Calculated properties

Task: estimate the PBEsol result for MgSn2Zn9O12 (P31m) (remark: doubtful: the cell and its end members may not have kept one structure).
Answer: alloy formation enthalpy from the P3m1 parent compounds MgZn3O4 and SnZn3O4 21.04 meV/atom